Computed values

We ran DFT (r2SCAN) on the neutral B self-interstitial in WB2 (#166) (36-atom cell) and found that its density of states within about 0.4 eV of the Fermi level is 0.243 states/eV per atom.
We ran EAM (force field) on the (100) CoPt4Cu5 surface (#2) (8.5 Å film) and found that its surface energy is 2.6 J/m².
When the (001) BaCaPb surface (#129) (8.4 Å film) is calculated with DFT (PBEsol), the ionization energy is 2.2 eV.
We ran r2SCAN-L on a freestanding sheet of ZrSn4S2Se8 (#8) (1 layer) and found that its electron affinity is 5.5 eV.